{"formula": "NH₂/NH-terminated β-Si₃N₄(0001) (6.0 and 6.0 nm⁻², respectively)", "case": "etch step (*N)2SiF2 + HCl(g) → (*N)SiClF2 + *NH (HCl breaking the Si-N back bond; once the site has reacted with 1 HF; the site also has a dative bond to *NH2), surface area of 1.50 nm² per cell", "xc": "ωB97M-V//r2SCAN+rVV10", "remark": "not checked against measurements", "reaction energy (from the separated reactants to the product) [eV]": 0.16}